DFT results

| formula | space group | method | result |
|---|---|---|---|
| CaZn2GaSi | I4mm | HSE06 | elastic constant C33 159.9 GPa; elastic constant C44 59.09 GPa; Poisson's ratio (Hill average) 0.189; longitudinal speed of sound in a polycrystal 5.359 km/s; transverse speed of sound in a polycrystal 3.318 km/s; elastic Debye temperature 410.4 K |
| Nb3Al2 | P4/mbm, #127 | PBEsol | elastic constant C33 262.5 GPa; elastic constant C44 124.0 GPa; Poisson's ratio (Hill average) 0.246; longitudinal speed of sound in a polycrystal 6.779 km/s; transverse speed of sound in a polycrystal 3.932 km/s; elastic Debye temperature 507.2 K |
| Ti2SnS3Se3 | P3m1, #156 | rVV10 | elastic constant C33 39.25 GPa; elastic constant C44 10.54 GPa; Poisson's ratio (Hill average) 0.258 |
| NiAgTe | P4/nmm | HSE06 | elastic constant C33 140.8 GPa; elastic constant C44 12.48 GPa; Poisson's ratio (Hill average) 0.382; longitudinal speed of sound in a polycrystal 3.609 km/s; transverse speed of sound in a polycrystal 1.580 km/s; elastic Debye temperature 200.8 K |
| AgAl3As2Te2 | P-4m2, #115 | PBEsol+D3(BJ) | elastic constant C33 90.65 GPa; elastic constant C44 26.22 GPa; Poisson's ratio (Hill average) 0.340; longitudinal speed of sound in a polycrystal 4.461 km/s; transverse speed of sound in a polycrystal 2.195 km/s; elastic Debye temperature 249.4 K |
| TaSi3C4 | P3m1, #156 | PBEsol | elastic constant C33 492.2 GPa; elastic constant C44 67.86 GPa; Poisson's ratio (Hill average) 0.269; longitudinal speed of sound in a polycrystal 8.023 km/s; transverse speed of sound in a polycrystal 4.513 km/s; elastic Debye temperature 667.5 K |
| Sr3BAsO3 | P6_3/mmc, #194 | PBEsol | elastic constant C33 81.30 GPa; elastic constant C44 32.19 GPa; Poisson's ratio (Hill average) 0.224; longitudinal speed of sound in a polycrystal 5.107 km/s; transverse speed of sound in a polycrystal 3.045 km/s; elastic Debye temperature 374.2 K |
| AcAgOTe | P4/nmm, #129 | CAM-B3LYP | elastic constant C33 73.69 GPa; elastic constant C44 26.45 GPa; Poisson's ratio (Hill average) 0.287; longitudinal speed of sound in a polycrystal 3.510 km/s; transverse speed of sound in a polycrystal 1.919 km/s; elastic Debye temperature 219.6 K |
| Mo2Ag2Cu | I4mm, #107 | PBEsol | elastic constant C33 229.7 GPa; elastic constant C44 95.51 GPa; Poisson's ratio (Hill average) 0.352; longitudinal speed of sound in a polycrystal 5.113 km/s; transverse speed of sound in a polycrystal 2.444 km/s; elastic Debye temperature 332.6 K |
| HfZrS3Te | P3m1, #156 | rVV10 | elastic constant C33 41.26 GPa; elastic constant C44 7.22 GPa; Poisson's ratio (Hill average) 0.271 |
| InCu3O2 | R-3m, #166 | PBEsol | elastic constant C33 85.05 GPa; elastic constant C44 4.54 GPa; Drude plasma energy (mean over directions) 1.684 eV; Drude plasma energy (in the basal plane) 1.898 eV; Drude plasma energy (along c) 1.142 eV; resistivity times mean free path, ρλ (mean over directions) 91.21 10⁻¹⁶ Ω m² |
| TaSiC2 | P6_3mc, #186 | r2SCAN | elastic constant C33 355.5 GPa; elastic constant C44 81.76 GPa; Poisson's ratio (Hill average) 0.271; longitudinal speed of sound in a polycrystal 6.774 km/s; transverse speed of sound in a polycrystal 3.799 km/s; elastic Debye temperature 545.1 K |
| Ta3Mn2 | R-3m, #166 | PBEsol | elastic constant C33 323.8 GPa; elastic constant C44 108.0 GPa; Poisson's ratio (Hill average) 0.334; longitudinal speed of sound in a polycrystal 4.918 km/s; transverse speed of sound in a polycrystal 2.458 km/s; elastic Debye temperature 334.7 K |
| SrMgAgSn2 | I-4m2, #119 | PBEsol | elastic constant C33 96.22 GPa; elastic constant C44 25.77 GPa; Poisson's ratio (Hill average) 0.286; longitudinal speed of sound in a polycrystal 3.760 km/s; transverse speed of sound in a polycrystal 2.059 km/s; elastic Debye temperature 231.5 K |
| Ti3ZnAl2 | P4/mmm, #123 | PBEsol | elastic constant C33 173.7 GPa; elastic constant C44 115.2 GPa; Drude plasma energy (mean over directions) 4.048 eV; Drude plasma energy (in the basal plane) 4.450 eV; Drude plasma energy (along c) 3.093 eV; resistivity times mean free path, ρλ (mean over directions) 10.35 10⁻¹⁶ Ω m² |
| CaAlSi | P4/nmm | N12 | elastic constant C33 109.2 GPa; elastic constant C44 45.22 GPa; Poisson's ratio (Hill average) 0.228; longitudinal speed of sound in a polycrystal 6.637 km/s; transverse speed of sound in a polycrystal 3.940 km/s; elastic Debye temperature 479.3 K |
| Ta6CN2 | P-31m, #162 | HSE06 | elastic constant C33 524.1 GPa; elastic constant C44 172.2 GPa; Poisson's ratio (Hill average) 0.290; longitudinal speed of sound in a polycrystal 5.673 km/s; transverse speed of sound in a polycrystal 3.083 km/s; elastic Debye temperature 431.6 K |
| TiRh2Al3 | P4/mmm, #123 | PBEsol | elastic constant C33 203.7 GPa; elastic constant C44 122.7 GPa; Poisson's ratio (Hill average) 0.268; longitudinal speed of sound in a polycrystal 6.598 km/s; transverse speed of sound in a polycrystal 3.713 km/s; elastic Debye temperature 509.6 K |
| LaYP2 | P4/mmm | HSE12s | elastic constant C33 190.7 GPa; elastic constant C44 45.61 GPa; Poisson's ratio (Hill average) 0.221; longitudinal speed of sound in a polycrystal 5.787 km/s; transverse speed of sound in a polycrystal 3.465 km/s; elastic Debye temperature 388.6 K |
| CuSnGe2O6 | R3, #146 | rVV10 | elastic constant C33 76.77 GPa; elastic constant C44 18.30 GPa; Poisson's ratio (Hill average) 0.321 |
| Ta3B2 | P4/mbm, #127 | PBEsol | elastic constant C33 492.6 GPa; elastic constant C44 213.9 GPa; Poisson's ratio (Hill average) 0.213; longitudinal speed of sound in a polycrystal 5.985 km/s; transverse speed of sound in a polycrystal 3.613 km/s; elastic Debye temperature 513.8 K |
| WV4C5 | P-6m2, #187 | PBEsol | elastic constant C33 763.8 GPa; elastic constant C44 114.2 GPa; Poisson's ratio (Hill average) 0.287; longitudinal speed of sound in a polycrystal 8.176 km/s; transverse speed of sound in a polycrystal 4.467 km/s; elastic Debye temperature 705.1 K |
| CsRbOsO4 | I-4, #82 | PBEsol | elastic constant C33 18.76 GPa; elastic constant C44 2.10 GPa; Poisson's ratio (Hill average) 0.399; longitudinal speed of sound in a polycrystal 2.156 km/s; transverse speed of sound in a polycrystal 0.885 km/s; elastic Debye temperature 100.2 K |
| Sr2AuO2Cl | R-3m, #166 | PBEsol | elastic constant C33 83.48 GPa; elastic constant C44 13.99 GPa; Poisson's ratio (Hill average) 0.353; longitudinal speed of sound in a polycrystal 3.735 km/s; transverse speed of sound in a polycrystal 1.782 km/s; elastic Debye temperature 214.2 K |